Si(110), with one H on each top Si atom, etch step (*Si)(*SiH)2SiF + HF(g) → (*SiH)2SiF2 + *SiH (HF breaking the Si-Si back bond), 1.25 nm² cell by rev-vdW-DF2//r2SCAN+rVV10 (remark: not checked against measurements) → adsorption energy before reaction (negative if bound) -0.27 eV, reaction energy (from the separated reactants to the product) -0.89 eV
α-cristobalite SiO2(101) with 4.9 single silanols per nm², reaction O-H* + Hf(NEtMe)4 → O-Hf(NEtMe)3* + HNEtMe (first ligand exchange), 1.63 nm² cell by HSE06-D3(BJ)//r2SCAN+rVV10 (remark: not checked against measurements) → adsorption energy before reaction (negative if bound) -1.30 eV, reaction energy (from the separated reactants to the separated products, at the best site found) -2.07 eV